Compound, Symmetry, System, Functional, Remark, Result
Cu2HfTe3, "C2/m, no. 12", "neutral tellurium monovacancy (V_Te), Wyckoff 4i, x = 0.42, y = 0, z = 0.64, tellurium-rich growth", DFT (r2SCAN), ends as Cu on Te's site beside a vacancy of Cu, change of net moment 0.0 μB
3R-molybdenum sulfide selenide, -, "neutral molybdenum monovacancy (V_Mo), under molybdenum-rich conditions", r2SCAN+rVV10, -, unrelaxed formation energy 6.80 eV; change of net moment 0.0 μB
silicon diselenide, "I4/mcm, no. 140", manganese incorporated on the silicon sublattice (Mn_Si), r2SCAN+rVV10 with HSE06 band edges, further charges may be stable, transition level above valence band (0/-1) 1.10 eV; transition level below conduction band (0/-1) 1.41 eV; transition level above valence band (-1/-2) 2.38 eV; transition level below conduction band (-1/-2) 0.12 eV
tetragonal BTO, "P4mm, no. 99", zirconium incorporated on the barium sublattice (Zr_Ba), hybrid DFT (HSE06), "further charges may be stable; By its imaginary polar vibration the perfect crystal would distort at 0 K, and these numbers are for the undistorted form", transition level above valence band (+2/+1) 3.26 eV; transition level below conduction band (+2/+1) 0.09 eV